* reaction Ru(cymene)* → Ru(cyclo[C(C(CH3)2)CHCHC(CH3)CHCH])* + H* on Ru(10-11), cymene: p-cymene: harmonic transition-state theory on rev-vdW-DF2 (remark: this method missed its lab check on barriers) log10 k_fwd (s⁻¹) at 200 °C 6.0, log10 k_fwd (s⁻¹) at 300 °C 7.2, log10 k_fwd (s⁻¹) at 400 °C 8.0, lg(k_rev/s⁻¹) at 300 °C, site-normalised, unit coverages 0.2
* dissociation of adsorbed Al(CH3)2Cl2 into adsorbed Al(CH3)2Cl and Cl on the Al/Sc-terminated Al3Sc(111) surface: harmonic transition-state theory on r²SCAN+rVV10//rev-vdW-DF2 (remark: the same calculation in rev-vdW-DF2 missed its lab check on barriers) log10 k_fwd (s⁻¹) at 200 °C 11.1, log10 k_fwd (s⁻¹) at 300 °C 11.3, log10 k_fwd (s⁻¹) at 400 °C 11.5, lg(k_rev/s⁻¹) at 300 °C, site-normalised, unit coverages 8.0